{"formula": "(1 1 -1)-oriented Pd2 Sb1 Sr2 surface", "sg": "C2/c", "xc": "r2SCAN+rVV10", "work function [eV]": 3.1}
{"formula": "(10-10)-oriented Al5 Mn2 surface", "sg": "P63/mmc", "xc": "r2SCAN", "work function [eV]": 4.3}
{"formula": "(1 0 0)-oriented As1 Bi2 Pd3 surface", "sg": "Cmc21", "xc": "r2SCAN", "work function [eV]": 4.1}
{"formula": "(10-14)-oriented N1 Y2 surface", "sg": "R-3m", "xc": "r2SCAN", "work function [eV]": 2.8}